Simulation summary

* NaCl(110) slab, terminated by a half-occupied layer of NaCl, with NaCl beneath, from the bulk band edges: DFT-HSE06 ionisation energy 7.59 eV [measured: NaCl (Fm-3m): ionisation energy = 8.54 eV (photoelectric threshold)]
* La2SiO4Se [Pbcm], zirconium substituting for lanthanum, 4d site at (0.38, 0.54, 0.25): r²SCAN with HSE06 band edges photoluminescence linewidth at 300 K for recombination of a valence-band hole with the defect in charge state 0 0.51 eV